Ba6TeSe2S3 (space group C2/m), (100) surface, ending in BaSeS over Ba, from the bulk band edges
functional: r2SCAN+rVV10
ionisation energy: 4.3 eV

B1 aluminum nitride (110) surface, AlN-terminated, with AlN beneath, from the bulk band edges
functional: HSE06
ionisation energy: 5.9 eV
experiment: AlN (P63mc): ionisation energy = 9.5 eV (air-exposed epitaxial film, unchanged after sputter and anneal, synchrotron ARUPS)

Si2BP (101) surface (space group I-42d), terminated by a half-occupied layer of Si, with P beneath, from the bulk band edges
functional: HSE06
ionisation energy: 5.4 eV

Cr3Sr2O8 (011) surface (space group P-1), O-terminated, with O and SrCr beneath, from the bulk band edges
functional: HSE06
ionisation energy: 5.7 eV